DFT results

Formula & Symmetry & System & Functional & Remark & Minimum principal value of the onsite force-constant tensor Φ$_{ii}$ of the nitrogen atom [eV/Å²] & Intermediate principal value of the onsite force-constant tensor Φ$_{ii}$ of the nitrogen atom [eV/Å²] & N self-force constant along the stiffest principal axis [eV/Å²] \\
\hline
zinc-blende BP & F-43m & interstitial N, charge -1 & DFT (r2SCAN) & rough, as an atom is too loosely held to be harmonic & 1.3 & 9.9 & 81.3 \\